Calculated properties

Q: What does r2SCAN+rVV10 give for La6MnTe2 [#189]?
A: The plasma frequency is 1.90 eV, the rms Fermi velocity is 2.12 ×10⁵ m/s, the resistivity times mean free path is 33.8 ×10⁻¹⁶ Ω m², the lowest plasma frequency is 1.73 eV, the highest plasma frequency is 2.19 eV and the resistivity times mean free path along best axis is 26.1 ×10⁻¹⁶ Ω m².